Formula; Space group; Method; Remark; Energy of mixing from Si3Ge2Sn and Si3C2Sn in the Cm structure [meV/atom]
Si₆Ge₃CSn₂; #8; PET-OMat-S (machine-learned potential); doubtful: the cell and its end members may not have kept one structure; 47.73
Si3GeCSn; P1; r2SCAN; doubtful: it includes the strain energy of another functional's geometry; -13.17